Simulation summary

O-site Cl dopant in amorphous InGaZnO (In/Ga/Zn = 2/1/1), O site, original bond lengths 1.84 Å (Ga), 1.86 Å (Zn), 2.14 Å (In) | HSE06 (relaxed in HSE06) (remark: a learned potential made the glass; not checked against measurements; one site in one model; includes a lasting rearrangement of the glass) | E_c − ε(1+/1−) -0.73 eV
intralayer S interstitial in freestanding monolayer 2H-WS2 under 2% biaxial tensile strain | rev-vdW-DF2 (remark: the same atoms are lower as another defect; such values missed their lab check) | ε(1+/0) − E_v 0.01 eV | E_c − ε(1+/0) 1.44 eV | vacuum-referenced (+1/0) charge transition level -5.86 eV
Ru (P63/mmc), solute Mo on the (0001) surface, unreconstructed, with the A step (close-packed, with a square microfacet), on the vicinal (01-19) surface with terraces 10.5 Å wide on average, between A and B steps in turn, one Mo per 8.1 Å of step, relative to Mo in place of a top-layer Ru atom in the terrace's middle | PBEsol (remark: not checked against measurements) | site energy E_site of an impurity substituting for a host Ru atom in the step-edge row 0.06 eV | site energy of the solute embedded in the lower terrace in place of a top-layer ruthenium atom at the step foot -0.16 eV | energy of the adatom site at the step, with the extra Ru atom at its bulk chemical potential 0.26 eV | energy of the terrace adatom site, with the extra Ru atom at its bulk chemical potential 1.53 eV
amorphous InGaZnO4 with a low mass density of 5.53 g cm⁻³, O atom (bonded to 1 In and 3 Zn; 2.46 Å from the defect) at an O vacancy (charge +2; the missing O was bonded to 2 Ga and 3 Zn; nearest metals Zn at 2.1 Å, Ga at 2.2 Å, Zn at 2.4 Å, Zn at 2.4 Å and Ga at 2.8 Å) | r2SCAN (remark: such values missed their lab check; a learned potential made the glass; includes a lasting rearrangement of the glass) | oxygen-17 quadrupolar coupling C_Q 2.62 MHz | η (EFG) 0.49
Cu2O (Pn-3m), hydrogen interstitial, ground-state configuration along the migration path | PBEsol (remark: not checked against measurements) | relaxation volume for q = +1, E_F at the VBM 0.8 Å^3 | relaxation volume for q = +1, E_F at the CBM 3.8 Å^3
loss of one H atom from adsorbed SiH(CH3)3 to the Ir(111) surface, leaving Si(CH3)3* and H*, at a fluorine precoverage of 11.6 atoms per nm², simulation cell of 1.03 nm² in the surface plane | optB88-vdW//rev-vdW-DF2 (remark: the same calculation in rev-vdW-DF2 missed its lab check on clean surfaces' barriers; an adsorbed state may be short-lived) | activation energy from the adsorbed reactant 0.41 eV
freestanding (110)-oriented rutile GeO2 (P42/mnm) film 4 cation layers thick, bare slab subjected to a biaxial strain of -2% | r2SCAN+rVV10 (remark: not checked against measurements) | average bond length in cation layer 1 from the surface (averaged over both surfaces) 1.850 angstrom | average bond length in cation layer 2 from the surface (averaged over both surfaces) 1.865 angstrom
clean TiN(100) surface, C atom (in C5H2F5O2; bonded to 2 C and O; one of 2 alike) of reacted hexafluoroacetylacetone (enol) (split into C5H2F5O2 (on Ti) and F (on Ti)), at a coverage of 0.86/nm² | r2SCAN+rVV10 (remark: other products may be lower) | minimum C–C bond length 1.34 angstrom | largest bond length d(C–C) 1.43 angstrom | bond distance R(C–O) 1.38 angstrom | height above the topmost non-hydrogen atom of the adsorbate-free surface 3.1 angstrom
GaN with SiO2 films on its polar faces, Si atom (bonded to 4 O at 1.61 to 1.63 Å; 5.1 Å into the amorphous SiO2 from the interface at the N face (000-1) of GaN) in a stack | r2SCAN ΔSCF on HSE06 geometries (remark: atoms' shifts narrowly missed their lab check; one small model of the interface; the frozen core made Si's shifts 12% too large in test molecules) | Si 2p BE shift (reference: mean peak position inside the amorphous SiO2 film) -0.15 eV
H-passivated Ge(100)-2×1 surface with H–Ge–Ge–H dimers, ordered monolayer of the alkene C12H7F17 (Ge-H* + R-CH=CH2 → Ge-CH2CH2R*, R = 1H,1H,2H,2H-perfluorodecyl), packing density 3.13 molecules/nm², 2 per supercell | r2SCAN+rVV10 on rev-vdW-DF2 geometries (remark: this kind of calculation missed its lab check; such changes were mostly too negative) | change in work function after coating, taken as the vacuum-level step with band bending neglected 0.51 eV
clean Si(001)-(2×1) apart from the reaction site, reaction GeH2* → GeH* + H* (decomposition of an adsorbed fragment; the group's H moves to a surface Si atom that is bonded to its site) bridging neighbouring atoms of two dimers in one row (Si and Si), 2.36 nm² slab cell | transition-state theory on RPBE//r2SCAN+rVV10 (remark: r2SCAN+rVV10 missed its lab check on barriers; a state with two lone dangling bonds may have a lower, spin-polarized form) | log10 of the rate constant in s⁻¹ at 400 °C 9.2 | log10 of the rate constant in s⁻¹ at 600 °C 10.1 | log10 of the rate constant in s⁻¹ at 800 °C 10.7 | log10 of the rate constant in s⁻¹ at 1000 °C 11.1
W (Im-3m), substrate-free layer, 0.63 nm thick, parallel to the (100) plane, thickness of 4 atomic planes | PBEsol + non-self-consistent spin-orbit coupling on rescaled r2SCAN geometries (remark: functionals differ widely on its moments) | N(E_F) 1.41 states/(eV atom)